{"formula": "InGaZnO4 quenched into the amorphous state at 3 K ps⁻¹", "case": "O atom (bonded to 1 Ga and 2 Zn; 3.44 Å from the defect) at an O vacancy holding two H (charge +2; as one H on metal and a hydroxyl; the missing O was bonded to 2 In and 1 Ga; nearest metals Ga at 1.9 Å, In at 2.0 Å, In at 2.3 Å, Ga at 3.3 Å and Zn at 3.6 Å)", "xc": "LAK on r2SCAN geometries", "remark": "such values missed their lab check; a learned potential made the glass", "¹⁷O NMR quadrupolar coupling parameter C_Q [MHz]": -3.44}